SnIn$_2$Ag$_7$ (Cm) by GAM → density of states within about 0.4 eV of the Fermi level 0.311 states/eV per atom